Calculated properties

With transition-state theory on optB88-vdW//r2SCAN+rVV10, we obtain for the reaction [C3H2N2]H* + Hf(NMe2)4 → [C3H2N2]Hf(NMe2)3* + HNMe2 (Hf(NMe2)4 = tetrakis(dimethylamido)hafnium) at a full inhibitor layer of imidazole (bound by imidazole → C3H3N2* + ½ H2; 6.1 per nm²), less one molecule per cell, on bare W(110) (1.48 nm² cell, gas at 10 Pa) (remark: not checked against measurements; with estimated vibrations) an Arrhenius activation energy of the reaction from the adsorbed state at 250 °C of 1.24 eV, a lg(k/s⁻¹) for the reaction starting from the adsorbed state, 250 °C of -3.5, a log kb (base 10, backward reaction, s⁻¹) at 250 °C of 9.2 and a log10 of the reaction probability at 250 °C of -11.3.
Calculations on the reaction Mo(CO)6 → Mo(CO)5* + CO* at a full inhibitor layer of diethyl sulfide (bound by Et2S → C2H5S* + C2H5*; 2.6 per nm²) on clean Mo(110) surface (A = 1.54 nm² per cell) with r2SCAN+rVV10 (remark: other bonds change too; the inhibitors move aside, over an unknown barrier) yield a shorter forming-or-breaking Mo-C distance at the TS of 1.96 Å, a longer of the two reacting Mo-C distances at the TS of 2.85 Å and a Mo–Mo distance at the reaction center in the transition-state structure of 3.09 Å.
With optB88-vdW//r2SCAN+rVV10, we obtain for the reaction Ru(tmm)(CO)3 → Ru(tmm)(CO)2* + CO (Ru(tmm)(CO)3 = tricarbonyl(trimethylenemethane)ruthenium) at a full inhibitor layer of (dimethylamino)trimethylsilane (bound by SiMe3(NMe2) + H* → SiC3H9* + C2H7N; 2.5 per nm²), less one molecule per cell, on (101) surface of α-cristobalite SiO2 with 4.9 single Si-OH groups per nm² (A = 1.63 nm² per cell) (remark: not checked against measurements) a transition-state energy relative to the separated reactants of 0.86 eV, an activation energy from the adsorbed state of 1.80 eV, a change in transition-state energy due to the inhibitor (inhibited − uninhibited, most favorable site on each) of -0.04 eV, a reaction energy from the separated reactants to the adsorbed products of 0.48 eV and a reaction energy between isolated reactants and isolated products of 0.79 eV.
With rev-vdW-DF2//r2SCAN+rVV10, we obtain for Mo(CO)6 adsorbed on a full inhibitor layer of HCOOH (bound by HCOOH → CHO2* + ½ H2; 5.6 per nm²), less one molecule per cell, on bare TiN(100) (1.78 nm² cell) (remark: not checked against measurements; its electronic state is in doubt) an energy change on adsorption of the intact molecule (negative if bound) of -0.71 eV.